Simulation summary

Mo2GaC in R3m by SevenNet-l3i5 (machine-learned potential) => frequency of the lowest Γ-point optical mode (negative values denote imaginary frequencies) 96.01 1/cm